{"formula": "GaIn₂P₃ (100)", "sg": "I4̄m2", "case": "8.1 Å film", "xc": "DFT (PBEsol)", "surface energy [J/m^2]": 0.71}